Ba4Se3O [Pm-3m, cubic] | DFT-PBEsol | volume 32.7 Å³ per atom
ZrNbNi2 [Pm, monoclinic], under uniaxial strain of -3.6% in the [010] direction | DFT (r2SCAN) | volume 15.4 Å³ per atom
WTeO6 [P4cc], at 2.5 GPa | HSE06@PBE | calculated band gap 1.97 eV
LaLuCO [R3m, rhombohedral], under uniaxial strain of +1.5% in the [0001] direction | DFT-PBEsol | lowest optical phonon at the zone centre (negative if imaginary) -79.50 cm⁻¹